Formula & Symmetry & Case & Theory & Remark & Calculated band gap [eV] \\
\hline
trigonal V4Cr2Mn3 & No. 164 & (0001) slab, 14.9-Å-thick slab & HSEsol & - & 0.00 \\
CdHgZn2Te4 & Cm & (010) surface, 11.1 Å film & PBEsol & - & 1.28 \\
tetragonal CuGa2Te4 & No. 121 & (101) slab, 15.5-Å-thick slab & r2SCAN & - & 0.00 \\
Ta8Ru & I4/mmm & - & HISS & - & 0.00 \\
triclinic Ti2Pt2SeS3Te4 & No. 1 & - & HSE06 & - & 0.00 \\
cubic Mg3Gd & No. 225 & - & TASK & not the ground state & 0.00 \\
Pt2Ag5 & - & slab model of the (100) surface, ~9 Å thick ({310} of the parent cubic lattice) & PBEsol & - & 0.00 \\
tetragonal La2PdGa & No. 123 & (110) slab, 5.1-Å-thick slab & r2SCAN & - & 0.00 \\
tetragonal Y4HfC5 & No. 87 & - & HSE06 & - & 0.00 \\
rhombohedral ScRu2CoGa4 & No. 166 & (11-20) slab, 4.2-Å-thick slab & PBEsol & - & 0.00 \\
monoclinic Li3Ba2TaN4 & No. 15 & (001) slab, 19.2-Å-thick slab & HSE06 & - & 2.36 \\
rhombohedral RuRh2Co & No. 166 & - & PBEsol & - & 0.00 \\